{"formula": "BaRu2As2", "case": "(101) film, about 8 Å thick (on the ordered crystal's own axes), with P for the outermost As", "xc": "WC", "electron work function [eV]": 4.0}
{"formula": "Ir4Co5", "case": "(110)-oriented film, about 11 Å thick ({100} on the underlying cubic axes), with Ru for the outermost Co", "xc": "DFT-PBEsol", "electron work function [eV]": 5.4}
{"formula": "TaRu3Al2", "sg": "P4/mmm", "case": "(110) facet, 8.7 Å film", "xc": "rVV10", "electron work function [eV]": 4.9}
{"formula": "WMo10", "sg": "C2/m", "case": "(100) facet, 9.5 Å film", "xc": "DFT-r2SCAN", "electron work function [eV]": 4.3}
{"formula": "V3Mo", "case": "(100)-oriented film, about 9 Å thick ({100} on the underlying cubic axes)", "xc": "DFT-PBEsol", "electron work function [eV]": 4.0}
{"formula": "PtNiAgAl3", "sg": "P3m1", "case": "(11-20) surface, 7.2 Å film", "xc": "DFT-r2SCAN", "electron work function [eV]": 4.5}
{"formula": "U2Co2Al", "sg": "P4/mbm", "case": "(100) surface, 3.5 Å film", "xc": "GAM", "remark": "doubtful", "electron work function [eV]": 3.3}
{"formula": "Mn2Ga5", "case": "(100) film, about 9 Å thick, with Al for the outermost Ga", "xc": "DFT-HSE06", "remark": "doubtful", "electron work function [eV]": 4.0}
{"formula": "Ti2GaSi3", "sg": "Amm2", "case": "(010) facet, 7.1 Å film", "xc": "DFT-r2SCAN", "electron work function [eV]": 4.0}
{"formula": "YScAu2Ga2", "case": "(11-20) film, about 9 Å thick, with Hg for the outermost Au", "xc": "HISS+SOC", "electron work function [eV]": 4.6}
{"formula": "W2N3", "case": "ultrathin sheet", "xc": "HISS", "electron work function [eV]": 7.8}
{"formula": "YZrN2", "sg": "P4/mmm", "case": "(110) surface, 4.7 Å film", "xc": "DFT-PBEsol", "electron work function [eV]": 2.3}
{"formula": "Sr2Ni2As2N", "sg": "C2/m", "case": "(010) surface, 7.9 Å film", "xc": "DFT-PBEsol", "electron work function [eV]": 3.8}
{"formula": "ScHfCu", "case": "(100)-oriented film, about 8 Å thick", "xc": "MGGAC", "electron work function [eV]": 3.6}
{"formula": "V2WSi2", "sg": "P4/mbm", "case": "(100) facet, 19.3 Å film", "xc": "r²SCAN+SOC", "electron work function [eV]": 4.7}
{"formula": "NiAl5", "sg": "P-3m1", "case": "(10-10) facet, 4.9 Å film", "xc": "DFT-PBEsol", "electron work function [eV]": 4.2}
{"formula": "MgLaRhSi2", "sg": "I-4m2", "case": "(100) facet, 4.1 Å film", "xc": "vdW-DF-cx", "electron work function [eV]": 2.5}
{"formula": "La3PtTe2", "sg": "I4/mmm", "case": "(100) facet, 8.9 Å film", "xc": "DFT-PBEsol", "electron work function [eV]": 3.1}
{"formula": "BaZrP2", "sg": "R-3m", "case": "(11-20) facet, 5.9 Å film", "xc": "r²SCAN+SOC", "electron work function [eV]": 3.4}
{"formula": "Ti5AlSn2", "sg": "I4/mcm", "case": "(100) surface, 10.5 Å film", "xc": "r²SCAN+D3(BJ)-ATM", "electron work function [eV]": 4.3}
{"formula": "rock-salt ScAs", "sg": "Fm-3m", "case": "(001) facet, 10.8 Å film", "xc": "r²SCAN+SOC", "electron work function [eV]": 4.3}
{"formula": "TiMoCu", "sg": "P4/nmm", "case": "(100) surface, 6.2 Å film", "xc": "DFT-r2SCAN", "electron work function [eV]": 3.7}
{"formula": "CoSeS", "sg": "P2_13", "case": "(001) facet, 11.1 Å film", "xc": "DFT-r2SCAN", "electron work function [eV]": 4.8}
{"formula": "SnSe2", "case": "point defect Bi_Se in a sheet, 1 in 24", "xc": "rev-vdW-DF2", "remark": "doubtful", "electron work function [eV]": 5.7}
{"formula": "WPd5Cu4", "sg": "P4/mmm", "case": "(110) facet, 3.9 Å film", "xc": "HISS", "electron work function [eV]": 4.7}
{"formula": "HfPd5Cu2", "sg": "I4/mmm", "case": "(100) facet, 10.0 Å film", "xc": "DFT-HSE06", "electron work function [eV]": 4.4}
{"formula": "Cu8Ge", "sg": "I4/mmm", "case": "(100) surface, 15.3 Å film", "xc": "vdW-DF3-opt1", "electron work function [eV]": 4.6}
{"formula": "Cu8Si", "sg": "I4/mmm", "case": "(100) facet, 3.8 Å film", "xc": "DFT-PBEsol", "electron work function [eV]": 4.3}
{"formula": "Nb2C", "sg": "Pnma", "case": "(010) surface, 7.7 Å film", "xc": "DFT-HSE06", "electron work function [eV]": 3.1}
{"formula": "NdZnAsO", "sg": "P4/nmm", "case": "(100) facet, 4.0 Å film", "xc": "DFT-PBEsol", "electron work function [eV]": 4.3}
{"formula": "MoPt2", "case": "(001) film, about 12 Å thick", "xc": "DFT-PBEsol", "electron work function [eV]": 5.6}
{"formula": "CaZn2Si2", "sg": "I4/mmm", "case": "(100) facet, 4.2 Å film", "xc": "DFT-r2SCAN", "electron work function [eV]": 3.6}